AlN, Ir(Al) center, charge -2, spin 1, about C3v symmetry, nucleus: Al with 4 N at 1.82 to 1.91 Å, 3.48 Å from the atom with the most spin, mean of 3 alike / DD-PBE0 on HSE06 geometries / quadrupole coupling eQVzz/h of ²⁷Al -5.67 MHz / net spin on the atom (in its Voronoi cell) 0.004 electrons
alpha-Al2O3, Ir(Al) center, charge -3, spin 1/2, about C1 symmetry, nucleus: Al with 6 O at 1.89 to 2.08 Å, 2.56 Å from the atom with the most spin / r²SCAN on HSE06 geometries (remark: this charge is never the stable one) / quadrupole coupling eQVzz/h of ²⁷Al 3.72 MHz / net spin on the atom (in its Voronoi cell) 0.036 electrons
α-quartz GeO2 (space group No. 152), Al(Ge)–V(O) pair, charge 0, spin 1/2, about C1 symmetry, nucleus: Al with 4 O at 1.69 to 1.97 Å, part of the defect, 4.35 Å from the atom with the most spin / r²SCAN on HSE06 geometries / quadrupole coupling eQVzz/h of ²⁷Al 16.6 MHz / net spin on the atom (in its Voronoi cell) 0.001 electrons